* Cu₃CoRh₂O₆ (space group C2/m, #12), temperature: 300: r²SCAN+U κph ∥ c (300 K, BTE, r2SCAN with Hubbard U) 54.25 W/mK
* Cu₄WO₅ (space group I-4, #82), temperature: 300: r²SCAN+U κph ∥ c (300 K, BTE, r2SCAN with Hubbard U) 1.78 W/mK
* PtTi₃O₈ (space group P-42₁m, #113), temperature: 300: r²SCAN+U κph ∥ c (300 K, BTE, r2SCAN with Hubbard U) 3.60 W/mK
* LiCuO₂ (space group C2/m, #12), temperature: 300: r²SCAN+U κph ∥ c (300 K, BTE, r2SCAN with Hubbard U) 6.12 W/mK
* MgGeWO₆ (space group P4₂nm, #102), temperature: 300: r²SCAN+U κph ∥ c (300 K, BTE, r2SCAN with Hubbard U) 9.49 W/mK, r2SCAN+U isotope effect P = κ_pure/κ_nat − 1 on the lattice thermal conductivity at 300 K 1.2 %
* TiSn₂O₄ (space group P4₂/mbc, #135), temperature: 300: r²SCAN+U κph ∥ c (300 K, BTE, r2SCAN with Hubbard U) 6.58 W/mK
* Ni₂In₂O₇ (space group Fd-3m, #227), temperature: 300: r²SCAN+U κph ∥ c (300 K, BTE, r2SCAN with Hubbard U) 7.56 W/mK
* SrPb₂Zn₃W₂O₁₂ (space group I4₁/acd, #142), temperature: 300: r²SCAN+U κph ∥ c (300 K, BTE, r2SCAN with Hubbard U) 1.42 W/mK
* CsCuO₂ (space group Cmcm, #63), temperature: 300: r²SCAN+U κph ∥ c (300 K, BTE, r2SCAN with Hubbard U) 12.03 W/mK
* Cu3AuO2 (space group R-3m), temperature: 300: r²SCAN+U κph ∥ c (300 K, BTE, r2SCAN with Hubbard U) 2.02 W/mK
* Cd₂NiO₄ (space group P4₁22, #91), temperature: 300, grain: 20: r²SCAN+U κph ∥ c (300 K, BTE, r2SCAN with Hubbard U) 4.22 W/mK
* Hg₂Ni₃O₈ (space group C2/m, #12), temperature: 300: r²SCAN+U+rVV10 κph ∥ c (300 K, BTE, r2SCAN with Hubbard U) 9.19 W/mK
* K₃CuO₂ (space group P4₁2₁2, #92), temperature: 300: r²SCAN+U κph ∥ c (300 K, BTE, r2SCAN with Hubbard U) 0.72 W/mK
* SrCu2O4 (space group Fmmm), temperature: 300: r²SCAN+U κph ∥ c (300 K, BTE, r2SCAN with Hubbard U) 6.11 W/mK
* CaCu₂O₄ (space group I4₁/a, #88), temperature: 300, grain: 50: r²SCAN+U κph ∥ c (300 K, BTE, r2SCAN with Hubbard U) 19.91 W/mK, κL/κL,bulk for 50 nm grains at 300 K (r2SCAN+U) 47 %
* BaNiO3 (space group P63cm), temperature: 300: r²SCAN+U κph ∥ c (300 K, BTE, r2SCAN with Hubbard U) 39.18 W/mK
* KCuO2 (space group Cmcm), temperature: 300: r²SCAN+U κph ∥ c (300 K, BTE, r2SCAN with Hubbard U) 13.18 W/mK
* SrHfV2O8 (space group P-1), temperature: 300: r²SCAN+U κph ∥ c (300 K, BTE, r2SCAN with Hubbard U) 1.92 W/mK
* CuCo2AuO4 (space group R-3m), temperature: 300: r²SCAN+U κph ∥ c (300 K, BTE, r2SCAN with Hubbard U) 43.22 W/mK
* delafossite copper indium oxide, temperature: 300: r²SCAN+U κph ∥ c (300 K, BTE, r2SCAN with Hubbard U) 38.16 W/mK
* Mo₂O₃(PO₄)₂ (space group Pc, #7), temperature: 300: r²SCAN+U κph ∥ c (300 K, BTE, r2SCAN with Hubbard U) 2.45 W/mK
* MgNiO3 (space group R-3), temperature: 300: r²SCAN+U κph ∥ c (300 K, BTE, r2SCAN with Hubbard U) 18.81 W/mK, r2SCAN+U isotope effect P = κ_pure/κ_nat − 1 on the lattice thermal conductivity at 300 K 2.7 %
* CaV₂O₆ (calcium metavanadate) (space group C2/m, #12), temperature: 300: r²SCAN+U κph ∥ c (300 K, BTE, r2SCAN with Hubbard U) 3.23 W/mK
* CoBO3 (space group R-3c), temperature: 300: r²SCAN+U+rVV10 κph ∥ c (300 K, BTE, r2SCAN with Hubbard U) 71.51 W/mK
* PtTiO4 (space group Cmmm), temperature: 300: r²SCAN+U κph ∥ c (300 K, BTE, r2SCAN with Hubbard U) 49.96 W/mK
* NaTi₂BrCl₈ (space group P2₁/m, #11), temperature: 300: r²SCAN+U+rVV10 κph ∥ c (300 K, BTE, r2SCAN with Hubbard U) 0.51 W/mK
* Cu2GaRhO4 (space group P-3m1), temperature: 300: r²SCAN+U κph ∥ c (300 K, BTE, r2SCAN with Hubbard U) 42.00 W/mK
* Cu₂O (red copper oxide) (space group Pn-3m, #224), temperature: 300, grain: 50: r²SCAN+U κph ∥ c (300 K, BTE, r2SCAN with Hubbard U) 2.96 W/mK, κL/κL,bulk for 50 nm grains at 300 K (r2SCAN+U) 87 % [experimental value: thermal conductivity = 5.58 W/(m K) (cuprite, 299 K)]
* SrCu₁₀O₆ (space group Pnna, #52), temperature: 300: r²SCAN+U κph ∥ c (300 K, BTE, r2SCAN with Hubbard U) 1.12 W/mK
* Hf3V4O16 (space group I-42d), temperature: 300: r²SCAN+U κph ∥ c (300 K, BTE, r2SCAN with Hubbard U) 1.80 W/mK
* Tl2TiO3 (space group Pnma), temperature: 300: r²SCAN+U κph ∥ c (300 K, BTE, r2SCAN with Hubbard U) 0.62 W/mK
* Sr2WO5 (space group P212121), temperature: 300: r²SCAN+U κph ∥ c (300 K, BTE, r2SCAN with Hubbard U) 1.48 W/mK